Computed values

Task: estimate the HSE06 result for Zn on the Pd site in CaPd2Au4 (No. 139) (1-in-8 replacement).
Answer: mean density of states in a window of roughly ±0.4 eV centred on E_F 0.233 states/eV per atom

Task: estimate the LDA result for Nb8Sn (No. 139).
Answer: mean density of states in a window of roughly ±0.4 eV centred on E_F 1.075 states/eV per atom